{"formula": "SrCaRu2Ge2", "sg": "P4mm", "xc": "r²SCAN", "unit cell dimension a [Å]": 4.355, "unit-cell edge length c [Å]": 6.950}
{"formula": "NbSe₂IBr", "sg": "No. 2", "xc": "HSE06+D3(BJ)", "theoretical electronic band gap [eV]": 1.79}
{"formula": "TaCo₂NiSi₅", "case": "(11-20) thin film, about 8 Å thick (on the ordered crystal's own axes)", "xc": "N12", "work function Φ [eV]": 4.45}
{"formula": "Mo₃Co₂PtAl₂", "sg": "No. 6", "case": "neutral Al-on-Pt antisite, 32-atom cell", "xc": "HSE03", "N(E) within ~0.4 eV of EF [states/eV per atom]": 0.436, "spin polarisation of the electronic states near the Fermi level [%]": 3.84, "total spin magnetic moment of the cell [μ_B]": 17.25, "maximum spin magnetic moment on a single atom [μ_B]": 2.112}
{"formula": "ZrAuCu", "case": "(100) thin film, about 8 Å thick, with Ti for the outermost Au", "xc": "r²SCAN", "N(E) within ~0.2 eV of EF [states/eV per atom]": 0.533, "spin polarisation of the electronic states near the Fermi level [%]": 37.48, "maximum spin magnetic moment on a single atom [μ_B]": 1.638}
{"formula": "PtCuAl₄(001) surface", "sg": "No. 12", "case": "21.1 Å film", "xc": "GGA-PBEsol", "work function Φ [eV]": 4.52}
{"formula": "LaZnGa₃", "sg": "No. 2", "case": "neutral Ga-site vacancy (5-fold site), 30-atom cell", "xc": "AM05", "N(E) within ~0.4 eV of EF [states/eV per atom]": 0.364}
{"formula": "Cu₃TaNbO₈", "sg": "No. 1", "xc": "SevenNet-0 (machine-learned potential)", "remark": "not the ground state", "Hill-averaged shear modulus GH [GPa]": 35.27, "E_VRH [GPa]": 91.61, "alloy formation enthalpy from the P-1 parent compounds Cu₃Nb₂O₈ and Cu₃Ta₂O₈ [meV per atom]": 0.152, "Poisson's ratio (Hill)": 0.299, "vL (polycrystal) [km s⁻¹]": 4.449, "aggregate shear-wave velocity VS [km s⁻¹]": 2.384}
{"formula": "Ca2Cu2Sn", "sg": "C2/c", "xc": "HISS", "theoretical electronic band gap [eV]": 0.00}
{"formula": "CeOs₂Si₂", "sg": "No. 139", "xc": "GGA-PBEsol", "theoretical electronic band gap [eV]": 0.00}
{"formula": "Hf3AuCu2Zn3", "sg": "P31m", "case": "Sc substituting for Hf, 1 in 9", "xc": "r²SCAN", "N(E) within ~0.4 eV of EF [states/eV per atom]": 0.543}
{"formula": "ordered Sr₀.₈Ca₀.₂O", "sg": "No. 87", "case": "Cu at the Ca position, 1 in 4", "xc": "r²SCAN", "theoretical largest energy gap near the Fermi level [eV]": 2.124, "theoretical HOMO-LUMO energy gap ΔEHL [eV]": 1.320}
{"formula": "PbSb2O6-type MnSb₂O₆(11-20) surface", "case": "7.8 Å film", "xc": "r2SCAN+rVV10", "maximum spin magnetic moment on a single atom [μ_B]": 4.385}
{"formula": "Sr2CaLaIr", "sg": "P4/mmm", "case": "neutral Sr vacancy, 30-atom cell, from the pure elements", "xc": "r2SCAN+SOC", "remark": "doubtful: it includes the strain energy of another functional's geometry", "formation enthalpy [eV]": 1.24}
{"formula": "PdZnF6", "sg": "R-3", "case": "(11-20) surface, 7.5 Å film", "xc": "HISS", "electron affinity [eV]": 8.02}
{"formula": "Zr₂TiC", "sg": "No. 187", "case": "N at the C position, 1 in 8", "xc": "HSE", "remark": "doubtful: the average over energy may be far from the value at the Fermi level itself, and can even change the other way", "N(E) within ~0.4 eV of EF [states/eV per atom]": 0.541}